Simulation summary

Q: What does HSE give for a defect pair of Ge on the Zr site and Si on the Zr site in m-zirconium dioxide (charge +1, spin 1/2, about C1 symmetry, nucleus: Zr with 7 O at 2.04 to 2.27 Å, 2.25 Å from the atom with the most spin) (remark: the isotropic part is numerically unsure by about 3 MHz; the isotropic part lacks core polarization)?
A: The smallest-magnitude principal value of the ⁹¹Zr hyperfine tensor is 5.16 MHz, the A(⁹¹Zr) principal value (middle in magnitude) is 5.57 MHz and the zirconium-91 principal hyperfine coupling (largest in magnitude) is 6.22 MHz.